Calculated properties

bare RuAl(110) surface, surface Al atom (bonded to 6 Ru and Al, and to F of the adsorbate; 0.2 Å above the adsorbate-free surface's top heavy atom; one of 2 alike) beside intact adsorbed WF6, θ = 1.00 nm⁻² by r2SCAN ΔSCF on r2SCAN+rVV10 geometries (remark: its lab check passed, but had no case like this; partly dissociated, with a bond stretched by over 18%; its calibration, in a metal, may not carry over; at best metastable, as a reacted form is lower) => Al 2p3/2 BE (vs. EF, one-point calibration to experiment) 72.41 eV
hydroxyl-covered (0001) face of alpha-Al2O3 bearing 15.3 bridged OH groups per square nanometre, Al atom (in AlClHO; bonded to O and Cl, and to 3 O of the surface) of the adsorbed product of the step O-AlCl2* + H2O → O-AlCl(OH)* + HCl (earlier: AlCl3 monomer binds at O-H and loses Cl as HCl), θ = 0.73 nm⁻² by r2SCAN ΔSCF on r2SCAN+rVV10 geometries (remark: its lab check passed, but had no case like this; its calibration, in a metal, may not carry over; the product may have lower forms) => Al 2p3/2 XPS binding energy referred to the vacuum level of the surface before adsorption and calibrated to a single measured peak 78.22 eV
bare AlN(10-10), surface Al atom (bonded to 3 N, and to N of the adsorbate; level with the adsorbate-free surface's top heavy atom) beside intact adsorbed pyridine, coverage 1.08 per nm² by PBEsol ΔSCF on r2SCAN+rVV10 geometries (remark: its lab check passed, but had no case like this; its calibration, in a metal, may not carry over) => Al 2p3/2 XPS binding energy referred to the vacuum level of the surface before adsorption and calibrated to a single measured peak 77.87 eV
bare NiAl(110) surface, surface Al atom (bonded to 6 Ni and 2 Al, and to Ga of the adsorbate; 0.2 Å above the adsorbate-free surface's top heavy atom) beside intact adsorbed GaEt3, θ = 1.08 nm⁻² by RPBE ΔSCF on r2SCAN+rVV10 geometries (remark: its lab check passed, but had no case like this; its calibration, in a metal, may not carry over; at best metastable, as a reacted form is lower) => Al 2p3/2 BE (vs. EF, one-point calibration to experiment) 72.85 eV